Compound & Case & Method & Remark & Hf 4f7/2 binding energy shift relative to the substrate peak [eV] \\
\hline
fluorinated m-HfO$_2$($\bar{1}$11) at a coverage of 18.3 F atoms nm⁻² & surface Hf atom (bonded to 4 F and 4 O; 2.2 Å below the adsorbate-free surface's top heavy atom) beside intact adsorbed AsH3, at a coverage of 0.76/nm² & PBEsol ΔSCF on r²SCAN+rVV10 geometries & its lab check passed, but had no case like this; the surface is metastable, as it has a lower form; a bond of the surface opens; less sure for a transition metal in a compound & 0.93 \\